First-principles data

r²SCAN+SOC predicts that Ir7Y4Si6 in Im-3m has a density of states within about 0.4 eV of the Fermi energy of 0.383 states/eV per atom.

r²SCAN+SOC predicts that Ir6AgPt in P4/mmm has a density of states within about 0.2 eV of the Fermi energy of 1.343 states/eV per atom.